First-principles data

[DFT-r2SCAN] deformation-type (intrinsic) stacking fault on (111) in a random fcc Ir₀.₂₅Rh₀.₇₅ alloy, without segregation (remark: rough): expansion normal to the fault = -0.01 Å